Simulation summary

When triclinic Ag2PdSnF8 (space group P-1, No. 2) is calculated with r2SCAN, the electronic permittivity is 3.05, the ionic permittivity is 3.22, the refractive index is 1.75, the birefringence is 0.326, the reflectance below the gap is 0.074 and the electronic polarisability is 17.6 Å³ per formula unit.
We ran r2SCAN on monoclinic Cu2P7 (space group C2/m, No. 12) and found that its electronic permittivity is 12.8, its ionic permittivity is 0.32, its refractive index is 3.58, its birefringence is 0.045, its reflectance below the gap is 0.317 and its electronic polarisability is 30.4 Å³ per formula unit.
We ran HSE06 on BaS2 (space group Immm) and found that its electronic permittivity is 4.22, its refractive index is 2.05, its birefringence is 0.281, its reflectance below the gap is 0.119 and its electronic polarisability is 11.1 Å³ per formula unit.
When monoclinic YOF (space group P2_1/c, No. 14) is calculated with HSE06, the electronic permittivity is 2.93, the refractive index is 1.71, the birefringence is 0.105, the reflectance below the gap is 0.069 and the electronic polarisability is 3.98 Å³ per formula unit. Measurements on YOF (orthorhombic) find a refractive index of 1.76 (at 589 nm).
When tetragonal Ba3Fe2O6 (space group I4/mmm, No. 139) is calculated with r2SCAN+U and HSE06, the electronic permittivity is 4.41, the ionic permittivity is 14.7, the refractive index is 2.10, the birefringence is 0.137, the reflectance below the gap is 0.126 and the electronic polarisability is 21.9 Å³ per formula unit.
We ran r2SCAN+U and HSE06 on monoclinic Ni3Mo2O8(TeO3) (space group C2/m, No. 12) and found that its electronic permittivity is 4.36, its ionic permittivity is 4.77, its refractive index is 2.09, its birefringence is 0.114, its reflectance below the gap is 0.124 and its electronic polarisability is 26.0 Å³ per formula unit.
When monoclinic CsAuSe3 (space group C2/c, No. 15) is calculated with r2SCAN and r2SCAN+rVV10, the electronic permittivity is 6.65, the ionic permittivity is 2.58, the refractive index is 2.58, the birefringence is 0.433, the reflectance below the gap is 0.195 and the electronic polarisability is 24.2 Å³ per formula unit.
We ran r2SCAN and HSE06 on monoclinic K4IrO4 (space group C2/m, No. 12) and found that its electronic permittivity is 3.10, its ionic permittivity is 4.11, its refractive index is 1.76, its birefringence is 0.264, its reflectance below the gap is 0.076 and its electronic polarisability is 16.7 Å³ per formula unit.